Al2S3 [I41/amd] was studied in hybrid DFT (HSE06), where its formation energy equals -1.21 eV/atom. Experiment gives Al2S3 (P61) a formation enthalpy of -172.9 kcal/mol (298 K, combustion microbomb calorimetry). BiNi2Sr5 [I4/mcm] was studied in the Boltzmann equation for a metal (on r2SCAN's electron-phonon coupling, with PBEsol's spin-orbit correction), where its mean free path of electrons at 300 K in r2SCAN, with any correction for spin-orbit coupling equals 2.7 nm, its phonon-limited resistivity at 300 K in r2SCAN, with any correction for spin-orbit coupling equals 181.14 μΩ cm, its resistivity at 300 K of a square wire 8 nm wide in r2SCAN, with any correction for spin-orbit coupling equals 192.3 μΩ cm, its Drude lifetime of the electrons at 300 K equals 9.9 fs, its ratio of the highest to the lowest resistivity by direction in r2SCAN, with any correction for spin-orbit coupling equals 1.87 and its phonon-limited resistivity at 300 K along the best direction in r2SCAN, with any correction for spin-orbit coupling equals 153.02 μΩ cm. Within DFT (r2SCAN), the (100) FePS surface [P2_1/c] (non-spin-polarized) is found to have a work function of 5.06 eV. TaW [Cmmm] was studied in r2SCAN+rVV10, where its volume equals 16.6 Å³/atom. Within G₀W₀@r2SCAN, ZnAg2SiO4 [Pc] is found to have a complexity factor of the electrons by G0W0 of 1, an electron mass by G0W0, in the lightest direction of 0.31 mₑ, an electron mass by G0W0, in the heaviest direction of 0.40 mₑ, an assured complexity factor of the electrons by G0W0 of 1 and an assured density-of-states mass of the electrons by G0W0 of 0.34 mₑ. Li2Rb2SiO4 [P-1] was studied in r2SCAN, Reuss's bound at 300 K, where its Reuss bulk modulus at 300 K by r2SCAN equals 42.5 GPa. huntite-type SmGa3B4O12 was studied in hybrid DFT (HSE06) (remark: 4f levels left out), where its calculated least direct gap equals 6.93 eV. Al4CdAs4Se [R3m] (temperature: 300, grain: 1) was studied in hybrid DFT (HSE06), where its lattice thermal conductivity along c at 300 K by the Boltzmann equation in HSE06 equals 5.79 W/(m K). MgCdSe2 [Pna21] was studied in DFT (r2SCAN), where its volume equals 27.4 Å³/atom. Ru was studied in DFT (r2SCAN), where its shear modulus equals 210 GPa and its Young's modulus equals 522 GPa. Experimentally, Ru (P63/mmc) has a shear modulus of 172.6 GPa and a Young's modulus of 414 GPa (annealed). Within Boltzmann equation in r2SCAN+U, double perovskite Ba2NiMoO6 [Fm-3m] (temperature: 300) (remark: without scattering by spins) is found to have a mean lattice thermal conductivity in r2SCAN+U at 300 K of 6.60 W/(m K), a lattice thermal conductivity in its worst direction at 300 K by the Boltzmann equation in r2SCAN+U of 6.60 W/(m K) and a ratio of the best direction's lattice thermal conductivity to the worst's at 300 K by the Boltzmann equation in r2SCAN+U of 1.00. Ni2PuGe2 [P4/nmm] was studied in DFT (r2SCAN), where its volume equals 16.0 Å³/atom. Within r2SCAN+rVV10, the (11-20) Au4MgSc3 surface [R-3m] is found to have a surface energy of 1.39 J/m2. Within HSE06, with r2SCAN's spin-orbit correction, perovskite ScYO3 is found to have a calculated band gap in the photodiode of 6.33 eV. Within DFT (r2SCAN), Bi2Ge3O9 [P6_3/m] is found to have a net magnetic moment of 0.00 μB/atom. The (100) surface of ruarsite (RuAsS) [P21/c] was studied in r2SCAN+rVV10, where its ionization energy equals 5.46 eV.